Formula	Symmetry	System	Functional	Remark	Result
Ru	Fm-3m	under a constant hydrostatic pressure of 8 GPa, in tension along [100], other stresses relaxed, stress and strain counted from the hydrostatic state	RPBE	not checked against measurements; in r2SCAN an instability sets in before the peak	ideal tensile strength (first maximum of the true stress) 49.2 GPa; nominal tensile strain at the stress maximum 22.5 %
P substituting for Cu at the Σ5 (310)[001] symmetric tilt grain boundary in fcc Cu	-	one P atom per 0.20 nm² of boundary, pulled along its normal at 0 K with the lateral lattice held, 40-site bicrystal 3.6 Å across at its narrowest with boundaries 12 Å apart	PBEsol	not checked against measurements; usually a few % past an instability	ideal tensile strength (maximum normal stress) 13.7 GPa